DFT results

* Hf3Zr3O10Se2 in Pc: r²SCAN bulk elastic modulus 175 GPa
* Lu7BiO12 in C2/c: r²SCAN bulk elastic modulus 159 GPa